Calculated properties

| Formula | Case | Method | Remark | Result |
|---|---|---|---|---|
| Cl–Si(100)(2×1) with one Si–Cl bond per dimer atom | surface Si atom (bonded to 3 Si, and to F of the adsorbate; 2.0 Å below the adsorbate-free surface's top heavy atom) beside reacted TaF5 (turned into ClF5Ta (with Cl from the slab, on Si)), θ = 0.85 nm⁻² | r²SCAN+rVV10 | other products may be lower | shortest Si–Si bond length 2.35 Å; largest bond length d(Si–Si) 2.45 Å; surface–adsorbate Si–F bond length 1.67 Å |
| clean C54-TiSi2(001) | surface Si atom (bonded to 2 Si and 3 Ti, and to S of the adsorbate; 0.1 Å below the adsorbate-free surface's top heavy atom) beside reacted SF4 (split into S (on Si and Ti), 3 × F (on Ti) and F (on Si and Ti)), θ = 0.64 nm⁻² | r²SCAN+rVV10 | the thin slab distorts; the surface is metastable, as it has a lower form; other products may be lower | shortest Si–Si bond length 2.40 Å; largest bond length d(Si–Si) 2.45 Å; Si-Ti bond length (min) 2.53 Å; maximum Si–Ti bond length 2.63 Å; surface–adsorbate Si–S bond length 2.23 Å |